Computed values

A Ga substitutional on Co (Ga_Co) in cubic AlCo4Sc [F-43m, cubic] (1 out of 16) was studied in SOGGA11 (remark: doubtful), where its net spin magnetic moment per cell equals 10.03 Bohr magnetons. A neutral vacant Si site (Va_Si) in triclinic Zn2GeSi2O8 [P-1, triclinic] (simulation box of 26 atoms) was studied in r²SCAN, where its net spin magnetic moment per cell equals 4 Bohr magnetons.